Cu2SnGeO6 [Pmm2] | rVV10 (remark: not the ground state; doubtful: the cell and its end members may not have kept one structure) | enthalpy of mixing ΔH_mix from the Pmma end members CuGeO3 and CuSnO3 31.22 meV per atom